α-cristobalite SiO2(101) with 4.9 single silanols per nm², band of the symmetric C-H stretch of CH2 bonded to C and O (the higher in wavenumber of 2 such; one mode per cell) at the reacting site after the step O-HfCl3* + glycol → O-HfCl2(OCH2CH2OH)* + HCl (earlier: HfCl4 binds at O-H and loses Cl as HCl), 1.6 nm² cell by rev-vdW-DF2 (remark: such values missed their lab check in r2SCAN+rVV10; the product may have lower forms) -> harmonic wavenumber 2948 cm-1